Within MACE-MPA-0 (machine-learned potential), In₂GaTe₃ (Immm, #71) (remark: without LO-TO splitting) is found to have a maximum zone-center phonon frequency (no LO-TO splitting) of 102 1/cm.
Within MACE-MPA-0 (machine-learned potential), Li₂ScBiS₄ (C2/m, #12) (remark: without LO-TO splitting) is found to have a maximum zone-center phonon frequency (no LO-TO splitting) of 299 1/cm.
Within PET-OMAD-S (machine-learned potential), Zr₃MoC₄ (C2/m, #12) (remark: without LO-TO splitting) is found to have a maximum zone-center phonon frequency (no LO-TO splitting) of 677 1/cm.
W₆Mo (C2/m, #12) was studied in PET-MAD-S 1.6 (machine-learned potential) (remark: without LO-TO splitting), where its maximum zone-center phonon frequency (no LO-TO splitting) equals 214 1/cm.
WMoSi₄ (C2/m, #12) was studied in MACE-MPA-0 (machine-learned potential) (remark: without LO-TO splitting), where its maximum zone-center phonon frequency (no LO-TO splitting) equals 396 1/cm.
Si₃GeSn₂ (I4̄m2, #119) was studied in MACE-MPA-0 (machine-learned potential) (remark: without LO-TO splitting), where its maximum zone-center phonon frequency (no LO-TO splitting) equals 313 1/cm.
HfTi₂N₃ (I4/mmm, #139) was studied in PET-MAD-S 1.6 (machine-learned potential) (remark: without LO-TO splitting), where its maximum zone-center phonon frequency (no LO-TO splitting) equals 577 1/cm.
Sc₅InN₆ (C2/m, #12) was studied in PET-OMat-S (machine-learned potential) (remark: without LO-TO splitting), where its maximum zone-center phonon frequency (no LO-TO splitting) equals 607 1/cm.
ZnSiS₃ (Cc, #9) was studied in MACE-MPA-0 (machine-learned potential) (remark: without LO-TO splitting), where its maximum zone-center phonon frequency (no LO-TO splitting) equals 546 1/cm.
Within GGA-PBE, In₂AlPAs₂ (Cm, #8) (remark: without LO-TO splitting) is found to have a maximum zone-center phonon frequency (no LO-TO splitting) of 394 1/cm.
Within GGA-PBEsol, InScZnO₄ (R3m, #160) (remark: without LO-TO splitting) is found to have a maximum zone-center phonon frequency (no LO-TO splitting) of 622 1/cm.
TaWMoP3 (Amm2) was studied in PET-OMat-S (machine-learned potential) (remark: without LO-TO splitting), where its maximum zone-center phonon frequency (no LO-TO splitting) equals 423 1/cm.